N on C's site at the double Shockley stacking fault (6,2) on (0001) in SiC [P63mc] (4H polytype, Zhdanov numbers counted towards the Si face, charge +1, relative to its hexagonal site in the bulk on the polar fault's lower-energy side) was studied in r2SCAN (VASP) (remark: not checked against measurements; uncertain by about 0.01 eV from the potential step across the fault), where its segregation energy in a cubic-stacked layer 0.9 Å from the fault centre towards the cation face equals 0.157 eV, its E_site (cubic stacking, 1.6 Å from the fault midplane toward the anion face) equals 0.094 eV, its segregation energy in a cubic-stacked layer 3.5 Å from the fault centre towards the cation face equals 0.222 eV, its E_site (cubic stacking, 4.1 Å from the fault midplane toward the anion face) equals 0.039 eV and its E_site (cubic stacking, 14.2 Å from the fault midplane toward the anion face) equals 0.057 eV.
Bi on Ge's site at the I3 (T2) stacking fault on (0001) in Ge [P63/mmc] (charge +1, relative to its site in the bulk) was studied in PBEsol on rescaled r2SCAN geometries (VASP) (remark: not checked against measurements), where its segregation energy in a hexagonally stacked layer 1.2 Å from the fault centre equals -0.004 eV and its site energy ΔE in a cubic (ABC) stacking environment, 2.1 Å from the central plane of the planar defect equals 0.047 eV.
Within HSE06 on r2SCAN geometries (VASP), Te substituting for Si at an intrinsic stacking fault (ISF) on (111) in elemental silicon (Si) [Fd-3m] (charge 0, relative to its site in the bulk) (remark: not checked against measurements) is found to have a segregation energy in a hexagonally stacked layer 0.4 Å from the fault centre of -0.173 eV and a segregation energy in a hexagonally stacked layer 2.8 Å from the fault centre of 0.046 eV.
C substituting for Ga at an extrinsic stacking fault (ESF) on (111) in gallium monoarsenide (GaAs) [F-43m] (charge +1, relative to its site in the bulk on the polar fault's lower-energy side) was studied in PBEsol on rescaled r2SCAN geometries (VASP) (remark: not checked against measurements; uncertain by about 0.005 eV from the potential step across the fault), where its E_site (cubic stacking, 1.2 Å from the fault midplane toward the anion face) equals -0.016 eV, its site energy ΔE in a hexagonal (h) stacking environment, 2.0 Å from the centre of the planar defect towards the cation-terminated face equals 0.017 eV and its segregation energy in a cubic-stacked layer 5.3 Å from the fault centre towards the cation face equals -0.034 eV.